DFT results

intermetallic Ir$_{4}$Pt (#87), (110) slab, thickness t = 12.9 Å by DFT (PBEsol) -> work function 5.21 eV
ruthenium nickel nitride RuNi$_{3}$N (#12), (010) slab, thickness t = 8.9 Å by r²SCAN+rVV10 -> work function 5.00 eV
In3GaBi4 (I-42m), (001) surface, 14.7 Å film by DFT (PBEsol) -> work function 4.27 eV
C16 Zr$_{2}$Ni (#140), (101) slab, thickness t = 4.0 Å by DFT (r2SCAN) -> work function 3.55 eV
CaF2-type CoSi$_{2}$, (111) slab, thickness t = 6.1 Å by DFT (PBE) -> work function 5.13 eV; vs experimental value: CoSi2 (Fm-3m): work function 4.62 eV (polycrystal)
Ag2In3 (P-3m1), (10-10) surface, 12.2 Å film by DFT (PBEsol) -> work function 4.24 eV
intermetallic RuNi$_{2}$Al$_{3}$ (#65), (100) slab, thickness t = 8.1 Å by DFT (r2SCAN) -> work function 4.91 eV
C49 TiSi$_{2}$, (100) slab, thickness t = 7.1 Å by DFT (PBE) -> work function 4.29 eV; vs experimental value: TiSi2 (Fddd): work function 3.95 eV